formula  space group  theory  result  measured
Al₄SiC₄  P6₃mc  r²SCAN  ρ 3.03 g/cm3; signed distance to the hull of all other phases (positive above) 149 meV per atom; cohesive energy Ec 5.59 eV per atom  density = 3.03 g/cm³ (hexagonal)
Sn₂SrAs₂  P3̄m1  r²SCAN  formation energy per atom -0.59 eV per atom  -
InCdAgLu  F4̄3m  r²SCAN  ρ 9.99 g/cm3; signed distance to the hull of all other phases (positive above) 70 meV per atom; cohesive energy Ec 2.94 eV per atom; total DOS at the Fermi energy 0.27 per eV per atom  -
Sn₃YSb₄  Pm3̄m  GGA-PBE  formation energy per atom -0.21 eV per atom  -
ZnCaGe₂O₆  R3  r²SCAN  ρ 4.87 g/cm3; cohesive energy Ec 4.95 eV per atom  -
KBF₄ (potassium tetrafluoroborate)  F4̄3m  r²SCAN+rVV10  magnetization M 0.00 μ_B/atom  -
Mn₂SbBr  R3̄m  r²SCAN+rVV10  largest principal effective mass of holes 3.28 m_e; VB1–VB2 splitting at the VBM 0.00 eV; minimum CB to CB+1 separation ΔE_min around the CBM 0.49 eV; minimum splitting between the top two valence bands near the VBM 0.00 eV  -
TaNbO2Br4  P1  r²SCAN+D4  formation energy per atom -1.80 eV per atom  -
Bi₂Au₃Na₃  P3̄m1  r²SCAN  formation energy per atom -0.18 eV per atom  -
Y2Se3Br  Immm  rev-vdW-DF2  volume per atom 27.9 Å³/atom  -
YSCl  Pmmn  the Bethe-Salpeter equation (on r²SCAN's bands)  S1 exciton binding energy (BSE) 0.359 eV; singlet–triplet exchange splitting of the lowest exciton 114.5 meV  -
ordered GeTe₀.₅Se₀.₅  P2₁/m  r²SCAN+rVV10  largest principal effective mass of holes 1.22 m_e; VB1–VB2 splitting at the VBM 0.38 eV; minimum CB to CB+1 separation ΔE_min around the CBM 0.81 eV; minimum splitting between the top two valence bands near the VBM 0.19 eV; mean valence-band hole mass parallel to the layers 0.48 m_e  -